r2SCAN run on Co₄Pt₅ (I4/mmm, tetragonal) finished: formation energy = -0.10 eV per atom
r²SCAN+rVV10 run on ordered Mg₀.₅Zn₀.₅Te (P4̄m2, tetragonal) finished: formation energy = -0.76 eV per atom
r2SCAN run on PbAl₂O(BO₃)₂ (R32, rhombohedral) finished: formation energy = -2.67 eV per atom
r2SCAN run on LaRuGe2 (P21/m) finished: formation energy = -0.74 eV per atom
r2SCAN run on Na2Pt3Al9 (Cmcm) finished: formation energy = -0.68 eV per atom
r2SCAN run on YScS2 (R-3m) finished: formation energy = -2.18 eV per atom
r2SCAN run on Pt₂GeO₆ (P4₂/mnm, tetragonal) finished: formation energy = -1.00 eV per atom
optB86b-vdW run on CrB-type ZrPt finished: formation energy = -1.12 eV per atom; vs measured: formation enthalpy = -190 kJ/mol
r²SCAN+rVV10 run on pyrite-type CdSe₂ finished: formation energy = -0.47 eV per atom
r2SCAN run on NbRhSi (Pnma) finished: formation energy = -0.93 eV per atom
r²SCAN+rVV10 run on MgMnSiO4 (Pnma) finished: formation energy = -2.79 eV per atom
r2SCAN run on ordered Ba₀.₅Sr₀.₅Hf₀.₅Zr₀.₅O₃ (F4̄3m, cubic) finished: formation energy = -3.60 eV per atom
r²SCANh run on MgMo2O4 (Fd-3m) finished: formation energy = -2.13 eV per atom
rev-vdW-DF2 run on CO₂-III finished: formation energy = -1.36 eV per atom
r2SCAN run on brookite TiO2 (Pbca) finished: formation energy = -3.34 eV per atom; vs measured: formation enthalpy = -941.8 kJ/mol (brookite, 298 K)
r2SCAN run on Rb2Mg5Ga3 (I4/mmm) finished: formation energy = -0.09 eV per atom
r²SCAN+rVV10 run on Pt₃Bi₂S₂ (I2₁3, cubic) finished: formation energy = -0.38 eV per atom
r²SCAN+rVV10 run on Mg2PbSiAs4 (I-4) finished: formation energy = -0.32 eV per atom
r²SCAN+rVV10 run on SrSn₃S₄ (Pm3̄m, cubic) finished: formation energy = -0.94 eV per atom
r2SCAN run on Nb2Fe3Al (P63/mmc) finished: formation energy = -0.21 eV per atom
r2SCAN run on Ca₉Fe₂N₈ (C2/m, monoclinic) finished: formation energy = -0.88 eV per atom
r2SCAN run on Sn4As3 (R-3m) finished: formation energy = -0.06 eV per atom
r2SCAN run on Fe5Ni2 (I4/mmm) finished: formation energy = -0.03 eV per atom
r2SCAN run on InNb₃O₉ (Cc, monoclinic) finished: formation energy = -2.68 eV per atom
HSE06 run on AgMgGaSe3 (Cm) finished: formation energy = -0.83 eV per atom
r2SCAN run on SrMg₂N₂ (P3̄m1, trigonal) finished: formation energy = -0.87 eV per atom
r²SCAN+rVV10 run on SrCa₅O₆ (C2/m, monoclinic) finished: formation energy = -3.22 eV per atom
r²SCAN+rVV10 run on ordered K₁.₅Na₀.₅MoO₄ (C2/c, monoclinic) finished: formation energy = -2.29 eV per atom
r2SCAN run on Hf₄NbN₅ (I4/m, tetragonal) finished: formation energy = -1.75 eV per atom
r²SCAN+rVV10 run on Tl2SnP2S6 (P-3m1) finished: formation energy = -0.44 eV per atom
HSE06 run on Ba₂GeTe₄ (Ama2, orthorhombic) finished: formation energy = -1.22 eV per atom
PBE0 run on BaZnO₂ (P3₁21, trigonal) finished: formation energy = -2.13 eV per atom